compound & symmetry & system & functional & result \\
\hline
LaBi2FeO6 & No. 146 & - & r²SCAN & ΔEf -1.92 eV/atom \\
ordered AlTe0.5Se0.25S0.25 & No. 156 & (0001)-plane biaxial strain: +0.8% & GW (G0W0@PBEsol) & calculated Eg^dir 1.835 eV \\